Simulation summary

ωB97M-V//r²SCAN+rVV10 gives the reaction Cu* + I* + PMe3(g) → Cu vacancy + CuI(PMe3)(g) at a top Cu atom (originally bonded to 3 I) on CuI(110) (1.52 nm² cell) (remark: not checked against measurements; includes a rearrangement of the surface; the vacancy's form may be peculiar to r2SCAN+rVV10) an overall reaction energy per atom removed of 1.86 eV.
rev-vdW-DF2//r²SCAN+rVV10 gives the reaction Zr* + 4 F* + CF3COOH(g) → ZrF3(CF3COO)(g) + HF(g) at the added Zr atom (originally bonded to 6 F) on β-ZrF4(100) with one ZrF4 adunit (1.54 nm² cell) (remark: r2SCAN+rVV10 missed its lab check on which materials etch) an overall reaction energy per atom removed of 1.66 eV.
rev-vdW-DF2//r²SCAN+rVV10 predicts that the etch reaction MgF2(s) + N2H4(g) → MgF2(N2H4)(g) of bulk MgF2 (P42/mnm) (remark: only r2SCAN+rVV10 has a lab check's verdict) has an overall reaction energy per atom removed of 2.55 eV.
r²SCAN+rVV10 predicts that the reaction Sn* + 4 F* + N2H4(g) → Sn vacancy + SnF4(N2H4)(g) at a top Sn atom (originally bonded to 5 O and 1 F) on fluorinated rutile SnO2(110), with 9.3 F per nm² (1.29 nm² cell) (remark: not checked against measurements; sensitive to the slab's thickness) has an overall reaction energy per atom removed of 4.48 eV.
HSE06-D3(BJ)//r²SCAN+rVV10 gives the reaction Ni* + 2 F* + PMe3(g) → Ni vacancy + NiF2(PMe3)(g) at a top Ni atom (originally bonded to 5 F) on NiF2(110) slab (1.20 nm² cell) (remark: not checked against measurements; a structure isn't fully relaxed; another spin state is close in energy) an overall reaction energy per atom removed of 3.90 eV.
rev-vdW-DF2//r²SCAN+rVV10 gives the reaction Sc* + 3 F* + 3 HNMe2(g) → Sc vacancy + Sc(NMe2)3(g) + 3 HF(g) at a top Sc atom (originally bonded to 5 F) on five-coordinate site of ScF3(100) (1.62 nm² cell) (remark: r2SCAN+rVV10 missed its lab check on which materials etch; includes a rearrangement of the surface; the vacancy's form may be peculiar to r2SCAN+rVV10) an overall reaction energy per atom removed of 9.00 eV.
RPBE//r²SCAN+rVV10 gives the reaction Ca* + 2 F* + Ga(NMe2)3(g) → Ca vacancy + CaF(NMe2)(g) + GaF(NMe2)2(g) at a top Ca atom (originally bonded to 7 F) on CaF2(111) slab (1.52 nm² cell) (remark: r2SCAN+rVV10 missed its lab check on which materials etch) an overall reaction energy per atom removed of 5.50 eV.
rev-vdW-DF2//r²SCAN+rVV10 gives the etch reaction SnF4(s) + 3 NH3(g) → SnF(NH2)3(g) + 3 HF(g) of bulk SnF4 (I4/mmm) (remark: only r2SCAN+rVV10 has a lab check's verdict) an overall reaction energy per atom removed of 2.78 eV.
RPBE//r²SCAN+rVV10 gives the reaction Fe* + 2 Cl* + 2 Hhfac(g) → Fe vacancy + Fe(hfac)2(g) + 2 HCl(g) at a top Fe atom (originally bonded to 5 Cl) on FeCl2(10-14) slab (1.50 nm² cell) (remark: r2SCAN+rVV10 missed its lab check on which materials etch; includes a rearrangement of the surface; its electronic state is in doubt; the vacancy's form may be peculiar to r2SCAN+rVV10) an overall reaction energy per atom removed of -0.21 eV.
rev-vdW-DF2//r²SCAN+rVV10 predicts that the etch reaction 1/2 Fe2O3(s) + 3 Hhfac(g) → Fe(hfac)3(g) + 1.5 H2O(g) of bulk Fe2O3 crystal (R-3c) (remark: only r2SCAN+rVV10 has a lab check's verdict; another spin state is close in energy) has an overall reaction energy per atom removed of 0.04 eV.
r²SCAN+rVV10 predicts that the reaction Al* + 3 F* + 3 HNMe2(g) → Al vacancy + Al(NMe2)3(g) + 3 HF(g) at a top Al atom (originally bonded to 6 F) on α-AlF3(01-12) at its sixfold site (1.92 nm² cell) (remark: this method missed its lab check on which materials etch) has an overall reaction energy per atom removed of 8.94 eV.
rev-vdW-DF2//r²SCAN+rVV10 predicts that the etch reaction LaCl3(s) + 3 CF3COOH(g) → La(CF3COO)3(g) + 3 HCl(g) of bulk LaCl3 crystal (P63/m) (remark: only r2SCAN+rVV10 has a lab check's verdict) has an overall reaction energy per atom removed of 2.64 eV.